{"formula": "La2Ni4AlSi3", "sg": "P-4m2", "case": "(1 0 0) surface, NSP calculation", "xc": "r2SCAN meta-GGA", "surface energy [J/m²]": 1.5}
{"formula": "TaMo7", "sg": "Immm", "case": "(1 1 0) surface", "xc": "r2SCAN meta-GGA", "surface energy [J/m²]": 3.2}
{"formula": "InVO2", "sg": "C2/m", "xc": "r2SCAN+U", "remark": "the magnetic order is undecided", "largest atomic magnetic moment [μ_B]": 1.51, "magnetisation μ_0M [T]": 0.00, "unsigned degree of spin polarisation at E_F [%]": 0.00}
{"formula": "RuTaO4", "sg": "Cmmm", "case": "double counting: following, bands: pbesol, kelvin: 600", "xc": "PBEsol+DMFT at 600 K", "magnetic-ion character at the poorer band edge in DMFT, set to 0 if gapless or if a wide band determines the gap [%]": 0.00}
{"formula": "Hg4TeS3", "sg": "Pmn21", "case": "(1 1 0) surface", "xc": "r2SCAN+rVV10", "surface energy [J/m²]": 0.3}
{"formula": "disodium sulfide (Na2S)", "sg": "P63/mmc", "xc": "r2SCAN meta-GGA", "compression modulus [GPa]": 31, "experiment": "Na2S (antifluorite, Fm-3m): bulk modulus 49.4 GPa (isothermal, literature value used as model input)"}
{"formula": "delafossite YCuO2", "sg": "R-3m", "xc": "r2SCAN, Reuss's bound at 300 K", "r2SCAN-calculated K_Reuss at 300 K [GPa]": 121.8}
{"formula": "BaP3", "sg": "C2/m", "xc": "AFQMC on cohesion (with the RPA's size correction)", "cohesive energy from auxiliary-field quantum Monte Carlo [eV/atom]": 3.91, "ratio of the correlation contribution to the total cohesive energy [%]": 50.5}
{"formula": "monoclinic lanthanum orthotantalate", "xc": "r2SCAN meta-GGA", "compression modulus [GPa]": 140}
{"formula": "chalcopyrite magnesium silicon arsenide", "sg": "I-42d", "xc": "r2SCAN meta-GGA", "shear elastic modulus [GPa]": 32, "Young's modulus [GPa]": 83}
{"formula": "Cs3AlTe3", "sg": "P21/c", "xc": "diffusion Monte Carlo on cohesion (with LDA's fixed nodes, against r2SCAN+rVV10)", "cohesive energy correction ΔE_coh from diffusion quantum Monte Carlo [eV/atom]": -0.01}
{"formula": "ZrNiSi2", "sg": "Cmcm", "xc": "r2SCAN meta-GGA", "ρ_calc [g/cm³]": 5.89, "E_compound − E_competing phases [meV atom⁻¹]": 9, "cohesive energy [eV/atom]": 5.69, "total density of states (TDOS) at E_F [per eV per atom]": 0.19}
{"formula": "CuFeO(PO4)", "sg": "Pnma", "xc": "r2SCAN meta-GGA", "compression modulus [GPa]": 146}
{"formula": "Sc2Mn3Ir", "sg": "C2/m", "xc": "r2SCAN meta-GGA", "V/N [Å3/atom]": 16}
{"formula": "Co2NbGa", "sg": "Fm-3m", "case": "j: 0.0, double counting: fixed, bands: pbesol, kelvin: 600", "xc": "PBEsol+DMFT at 600 K with J = 0 eV and a fixed double counting", "magnetic-ion character at the poorer band edge in DMFT, set to 0 if gapless or if a wide band determines the gap [%]": 0.00}
{"formula": "La2Al7", "sg": "P-3m1", "xc": "r2SCAN meta-GGA", "V/N [Å3/atom]": 21}